| formula | system | method | remark | removal energy (at the easiest site found, with any ligands taken from the surface) [eV] |
|---|---|---|---|---|
| H-terminated Si(111) (one H per top Si atom) with 7.8 H per nm² replaced by Br | removal of one surface atom as SiBr(g), 1.15 nm² slab cell | rev-vdW-DF2//r2SCAN+rVV10 | not checked against measurements; an upper bound | 5.60 |
| H-terminated Ge(111) (one H per top Ge atom) with 7.2 H per nm² replaced by I | removal of one surface atom as GeI(g), 1.25 nm² slab cell | r2SCAN+rVV10 | not checked against measurements; an upper bound | 4.33 |
| initially clean (10-10) facet of wurtzite-phase ZnO with HF adsorbed to an areal density of 8.9 × 10¹⁴ cm⁻² | removal of one surface atom as ZnF2(g), 1.34 nm² slab cell | r2SCAN+rVV10 | not checked against measurements; a rebuilt layer, which a real surface needn't reach; an upper bound | 3.21 |
| initially clean rutile TiO2(110) with 1.7 O atoms per nm² each replaced by 2 F atoms | removal of one surface atom as TiF4(g), 1.15 nm² slab cell | HSE06//r2SCAN+rVV10 | not checked against measurements; a rebuilt layer, which a real surface needn't reach; an upper bound; sensitive to the slab's thickness | 5.40 |
| clean Mo(110) surface after uptake of 21.5 H atoms/nm² | removal of one surface atom as Mo(g), 0.84 nm² slab cell | RPBE//r2SCAN+rVV10 | not checked against measurements; an upper bound | 5.81 |
| restructured a-HfO2 with F after adsorption of 1.7 HF molecules per nm² | removal of one surface atom as H2O(g), 1.20 nm² slab cell | r2SCAN+rVV10 | not checked against measurements; a rebuilt layer, which a real surface needn't reach; an upper bound; one patch of a glass that a learned potential made | 1.43 |
| clean Al(110) surface after uptake of 8.9 I atoms/nm² | removal of one surface atom as AlI2(g), 0.90 nm² slab cell | r2SCAN+rVV10 | not checked against measurements; a rebuilt layer, which a real surface needn't reach; an upper bound | 2.24 |
| initially bare W(110), after adsorbing 28.3 F per nm² | removal of one surface atom as WF6(g), 0.85 nm² cell | r2SCAN+rVV10 | not checked against measurements; a rebuilt layer, which a real surface needn't reach; an upper bound | 0.48 |
| hydroxylated MgO(111) with 13.1 bridging OH/nm², plus 6.6 adsorbed HF/nm² | removal of one surface atom as H2O(g), 0.92 nm² slab cell | r2SCAN+rVV10 | not checked against measurements; a rebuilt layer, which a real surface needn't reach; an upper bound | 0.75 |
| fluorinated monoclinic ZrO2(001) with 7.5 bridging F/nm², after adsorption of 7.5 HF/nm² | removal of one surface atom as H2O(g), 1.07 nm² slab cell | r2SCAN+rVV10 | not checked against measurements; a rebuilt layer, which a real surface needn't reach; an upper bound | 1.14 |
| 4H-SiC(0001), with one H on each top Si atom, after adsorbing 6.1 HF per nm² | removal of one surface atom as CF4(g), 0.98 nm² slab cell | RPBE//r2SCAN+rVV10 | not checked against measurements; a rebuilt layer, which a real surface needn't reach; an upper bound; on the hexagonally stacked one of this polytype's two terraces | 8.87 |
| initially bare Rh(100), after adsorbing 3.5 O per nm² | removal of one surface atom as Rh(g), 1.15 nm² cell | RPBE//r2SCAN+rVV10 | not checked against measurements; an upper bound | 5.19 |
| β-Si3N4(0001) terminated by 6.0 NH2 and 6.0 NH per nm², after substitution of 4.0 NH2 per nm² by F | removal of one surface atom as SiF4(g), 1.50 nm² slab cell | rev-vdW-DF2//r2SCAN+rVV10 | not checked against measurements; an upper bound | 11.82 |
| (0001)-oriented α-quartz SiO2 taken from a bare surface of siloxane bridges to a loading of 7.0 adsorbed HF per nm² | removal of one surface atom as H2O(g), 1.44 nm² slab cell | rev-vdW-DF2//r2SCAN+rVV10 | not checked against measurements; a rebuilt layer, which a real surface needn't reach; an upper bound | 0.16 |
| rearranged form of bare β-Ga2O3(010), after adsorbing 2.9 HBr per nm² | removal of one surface atom as H2O(g), 1.37 nm² cell | rev-vdW-DF2//r2SCAN+rVV10 | not checked against measurements; an upper bound | 1.77 |
| AlN(0001) (0.75 ML NH2 and 0.25 ML NH3 filling the Al top sites) + 6.0 HF adsorbed per nm² | removal of one surface atom as NH3(g), 1.00 nm² slab cell | RPBE//r2SCAN+rVV10 | not checked against measurements; an upper bound; the polar slab has an unscreened field | 0.20 |
| initially bare CoSi2(111), ending in a Si-Co-Si trilayer, after adsorbing 3.6 F per nm² | removal of one surface atom as SiF4(g), 1.10 nm² slab cell | r2SCAN+rVV10 | not checked against measurements; an upper bound | 1.39 |
| 2×1-reconstructed Si0.5Ge0.5(100) surface, one H per dimer atom, after 6.5 H per square nanometre are replaced by Cl | removal of one surface atom as GeCl(g), 1.23 nm² slab cell | rev-vdW-DF2//r2SCAN+rVV10 | not checked against measurements; an upper bound; one random arrangement of the alloy | 4.44 |
| InP(110) slab, initially bare, with F surface coverage of 16.3 atoms per square nanometre | removal of one surface atom as PF3(g), 1.47 nm² slab cell | rev-vdW-DF2//r2SCAN+rVV10 | not checked against measurements; a rebuilt layer, which a real surface needn't reach; an upper bound | 0.30 |
| initially clean TiN(100) with 5.6 nm⁻² of N replaced, each by 3 F | removal of one surface atom as NF3(g), 0.71 nm² slab cell | r2SCAN+rVV10 | not checked against measurements; a rebuilt layer, which a real surface needn't reach; an upper bound | 17.70 |
| NiAl(110) slab, initially bare, with O surface coverage of 8.7 atoms per square nanometre | removal of one surface atom as NiO(g), 0.92 nm² slab cell | rev-vdW-DF2//r2SCAN+rVV10 | not checked against measurements; a rebuilt layer, which a real surface needn't reach; an upper bound; r2SCAN+rVV10's magnetism here may be an artefact | 7.21 |
| rearranged OH-bearing amorphous InGaZnO4 surface at an adsorbed HF coverage of 3.4 nm⁻² | removal of one surface atom as InF3(g), 1.16 nm² slab cell | rev-vdW-DF2//r2SCAN+rVV10 | not checked against measurements; a rebuilt layer, which a real surface needn't reach; an upper bound; one patch of a glass that a learned potential made | 3.99 |
| initially clean α-Al2O3(0001) surface after adsorption of 2.9 HF molecules per nm² | removal of one surface atom as H2O(g), 1.37 nm² slab cell | rev-vdW-DF2//r2SCAN+rVV10 | not checked against measurements; an upper bound | 2.38 |
| surface formed by adsorbing HF on bare GaN(10-10) at an areal density of 3.0 nm⁻² | removal of one surface atom as NH3(g), 0.99 nm² slab cell | HSE06//r2SCAN+rVV10 | not checked against measurements; an upper bound | 5.84 |